We ran r²SCAN on CuAu-I ordered InGaAs2 (P-4m2) (+2% uniaxial strain along [001]) and found that its strain energy per atom is 2.190 meV/atom and its uniaxial stress (tension positive) is 1.426 GPa.
When Cd3HgTl4Cl4 (I-42m) (-1.2% biaxial strain in the (001) plane) is calculated with PET-OMat-S (machine-learned potential), the strain energy per atom is 0.839 meV/atom and the average in-plane stress (σ_xx + σ_yy)/2 (tensile > 0) is -0.373 GPa.
When Ga3AlN2P2 (#8) (uniaxial strain ε = -0.75% along [010]) is calculated with r²SCAN, the strain energy per atom is 0.557 meV/atom and the uniaxial stress (tension positive) is -1.572 GPa.
When Pb6S3SeTe2 (#12) (shear strain of +1.8% between the [010] and [100] directions) is calculated with r²SCAN, the strain energy per atom is 1.471 meV/atom and the shear stress τ is 0.882 GPa.
When LaY2LuO6 (#156) ((0001) biaxial strain, ε = -1.5%) is calculated with r²SCAN, the strain energy per atom is 5.540 meV/atom and the average in-plane stress (σ_xx + σ_yy)/2 (tensile > 0) is -4.293 GPa.
We ran MS0 on Ga2AlP2As (#156) ((0001) biaxial strain, ε = +3.6%) and found that its strain energy per atom is 26.02 meV/atom and its average in-plane stress (σ_xx + σ_yy)/2 (tensile > 0) is 5.829 GPa.
We ran PBEsol on Ba4Ge3O10 (I4/mmm) (+0.75% uniaxial strain along [110]) and found that its strain energy per atom is 0.558 meV/atom and its uniaxial stress (tension positive) is 1.821 GPa.
When ordered PbSe0.5Te0.5 (#25) (uniaxial strain ε = +1.6% along [010]) is calculated with LDA, the strain energy per atom is 3.002 meV/atom and the uniaxial stress (tension positive) is 1.958 GPa.
When cubic zinc(II) sulfide ((111) biaxial strain, ε = -1%) is calculated with PET-MAD-S 1.6 (machine-learned potential), the strain energy per atom is 1.837 meV/atom and the average in-plane stress (σ_xx + σ_yy)/2 (tensile > 0) is -1.557 GPa.
We ran PET-MAD-S 1.6 (machine-learned potential) on ordered Ba0.25Ca0.75Ge2 (#155) (uniaxial strain ε = -1.5% along [0001]) and found that its strain energy per atom is 1.127 meV/atom and its uniaxial stress (tension positive) is -0.970 GPa.
When TiNi2 (#63) (uniaxial strain ε = +1% along [010]) is calculated with r²SCAN, the strain energy per atom is 0.534 meV/atom and the uniaxial stress (tension positive) is 1.587 GPa.
We ran PET-OMat-S+D3(BJ) (machine-learned potential) on MgZn2O3 (#156) ((0001) biaxial strain, ε = +3%) and found that its strain energy per atom is 16.03 meV/atom and its average in-plane stress (σ_xx + σ_yy)/2 (tensile > 0) is 7.020 GPa.
We ran SevenNet-0 (machine-learned potential) on GeSi3C3Sn (#8) ((010) biaxial strain, ε = +1%) and found that its strain energy per atom is 1.940 meV/atom and its average in-plane stress (σ_xx + σ_yy)/2 (tensile > 0) is 2.266 GPa.
We ran PET-OMAD-S (machine-learned potential) on diindium pentatelluride (#87) ((001) biaxial strain, ε = -4.5%) and found that its strain energy per atom is 26.76 meV/atom and its average in-plane stress (σ_xx + σ_yy)/2 (tensile > 0) is -3.337 GPa.
We ran r²SCAN on K2TeBr4I2 (#87) ((001) biaxial strain, ε = +1.5%) and found that its strain energy per atom is 0.678 meV/atom and its average in-plane stress (σ_xx + σ_yy)/2 (tensile > 0) is 0.183 GPa.
We ran PBEsol on TaRu5Si4 (#123) ((110) biaxial strain, ε = -1.5%) (remark: doubtful) and found that its strain energy per atom is 7.965 meV/atom.
We ran MACE-MPA-0 (machine-learned potential) on FeCu2Ga4 (I4/mmm) (-3% biaxial strain in the (100) plane, other dimensions held) and found that its strain energy per atom is 23.29 meV/atom and its average in-plane stress (σ_xx + σ_yy)/2 (tensile > 0) is -9.447 GPa.
We ran LDA on Ag2Ga2S3Te (C2) (+3% biaxial strain in the (001) plane, other dimensions held) and found that its strain energy per atom is 17.59 meV/atom and its average in-plane stress (σ_xx + σ_yy)/2 (tensile > 0) is 3.946 GPa.
When PbCdBr2I2 (C2/m) (+1.12% shear strain between [010] and [001]) is calculated with LDA, the strain energy per atom is 0.163 meV/atom and the shear stress τ is 0.139 GPa.
We ran PET-OMAD-S (machine-learned potential) on ReB2-type RuB2 (P63/mmc) (-1% uniaxial strain along [0001]) and found that its strain energy per atom is 1.984 meV/atom and its uniaxial stress (tension positive) is -6.997 GPa.
We ran MEAM (force field) on PtNi3 (#166) (shear strain of +3% between the [1-100] and [0001] directions) and found that its strain energy per atom is 2.766 meV/atom and its shear stress τ is 2.459 GPa.
When Pb4Se2STe (#8) (uniaxial strain ε = +2% along [001]) is calculated with optB88-vdW, the strain energy per atom is 0.997 meV/atom and the uniaxial stress (tension positive) is 0.491 GPa.
When YZn2Ge (#123) ((001) biaxial strain, ε = +2.4%) is calculated with PET-OMAD-S (machine-learned potential), the strain energy per atom is 10.11 meV/atom and the average in-plane stress (σ_xx + σ_yy)/2 (tensile > 0) is 3.480 GPa.
We ran LDA on quartz (silicon dioxide) (#154) (shear strain of +6.75% between the [1-100] and [0001] directions) and found that its strain energy per atom is 9.769 meV/atom and its shear stress τ is 3.838 GPa.